compound; space group; system; method; principal component of A(¹⁴N) with the smallest absolute value [MHz]; ¹⁴N principal hyperfine coupling constant (middle by magnitude) [MHz]; ¹⁴N HFC tensor principal value of greatest magnitude [MHz]; core spin-polarisation contribution to the ¹⁴N Fermi contact term [MHz]
wurtzite AlN; P6₃mc; pair made of a N self-interstitial and a N self-interstitial, charge -1, spin 1/2, about C1 symmetry, nucleus: N with 4 Al at 1.82 to 1.95 Å, 2.39 Å from the atom with the most spin; HSE06; 4.50; 4.63; 13.5; -2.65
c-BN; -; B-site Ni, charge +1, spin 1, about Cs symmetry, nucleus: N with 3 B at 1.55 to 1.56 Å and 1 Ni at 1.77 Å, 1.77 Å from the atom with the most spin; HSE06; 4.26; 4.35; -5.91; 2.69
beta-N₄Si₃; P6₃/m; pair made of Si-site Ge and Si-site C, charge -1, spin 1/2, about C1 symmetry, nucleus: N with 1 C at 1.44 Å and 2 Si at 1.75 to 1.76 Å, 1.44 Å from the atom with the most spin; HSE06; 2.19; -6.32; -6.65; -1.70
wurtzite GaN; -; pair made of Ga-site Zn and Ga-site Sc, charge 0, spin 1/2, about Cs symmetry, nucleus: N with 2 Ga at 1.91 Å, 1 Zn at 1.97 Å and 1 Sc at 2.06 Å, 3.25 Å from the atom with the most spin; HSE06; -1.25; -1.27; 12.8; -4.74
sinoite (N₂OSi₂); -; Si-site vanadium, charge -2, spin 3/2, about C1 symmetry, nucleus: N with 2 Si at 1.65 Å and 1 V at 2.05 Å, 2.05 Å from the atom with the most spin; HSE06; -2.64; -3.47; -3.57; -0.20